First-principles data

r2SCAN gives oxygen interstitial close to the amorphous HfO2/amorphous InGa3Zn2O8 interface (inside the amorphous HfO2 film, 4.1 Å off interface 2, 0 state bonded to 2 hafnium and 1 oxygen, -2 state bonded to 5 hafnium) (remark: one site in one model; shallow levels aren't counted; its depth differs with its charge) a q(EF = E_VBM), a-InGa3Zn2O8 of 0.00 e and a q at EF = E_CBM of amorphous InGa3Zn2O8 of -2 e. HISS gives O-site N near the a-Al2O3/a-InGa3Zn2O8 interface (distance to interface 1 = 0.7 Å, in a-Al2O3, Al coordination number 3) (remark: one site in one model; shallow levels aren't counted; includes a wider rearrangement of the stack; a more oxidized form may be more stable; a charge that is stable in HSE06 wasn't tried in r2SCAN) a q(EF = E_VBM), a-InGa3Zn2O8 of 5 e and a q at EF = E_CBM of amorphous InGa3Zn2O8 of -1 e.